Simulation summary

[r2SCAN, from the Fermi surface] 3R-niobium disulfide: mean plasma frequency in r2SCAN = 2.87 eV